## calcite-type NaNO<sub>3</sub>, -1% strain applied along the [11-20] axis
DFT (PBE) results
remark: doubtful
orientationally averaged effective hole mass (harmonic average): 6.904 m_0

## ordered W<sub>0.25</sub>Mo<sub>0.75</sub>Te<sub>2</sub> (space group P-6m2), +1% strain applied along the [1-100] axis
r²SCAN+rVV10 results
remark: doubtful
orientationally averaged effective hole mass (harmonic average): 1.394 m_0

## BiSbSeTe<sub>2</sub>, atomically thin sheet, uniaxial strain of +1.6% in the sheet plane, transverse to the shortest primitive vector
DFT (PBE) results
orientationally averaged effective hole mass (harmonic average): 0.555 m_0
ΔE vs. the undeformed cell: 1.457 meV atom⁻¹
uniaxial stress (tension positive): 0.919 N/m

## ordered Sn<sub>0.2</sub>Si<sub>0.8</sub>C (space group R3m), ε<sub>biax</sub> = -0.5% in the (0001) plane
PBE+D3 results
orientationally averaged effective hole mass (harmonic average): 0.612 m_0

## wurtzite CdSe
PBE+D4 results
orientationally averaged effective hole mass (harmonic average): 0.181 m_0
lab value: hole mass = 0.6 m_e

## ordered Ge<sub>0.5</sub>Si<sub>0.5</sub>C (space group P-4m2), (001) biaxial strain, ε<sub>∥</sub> = -2.25%, ε<sub>⊥</sub> = 0
GLLB-SC results
orientationally averaged effective hole mass (harmonic average): 0.448 m_0

## ordered Ga<sub>0.125</sub>Al<sub>0.875</sub>P (space group Pm), +1% strain applied along the [010] axis
optB88-vdW results
orientationally averaged effective hole mass (harmonic average): 0.435 m_0

## BaSrHfZrO6 (space group P4/nmm)
DFT (PBEsol) results
remark: doubtful
orientationally averaged effective hole mass (harmonic average): 1.197 m_0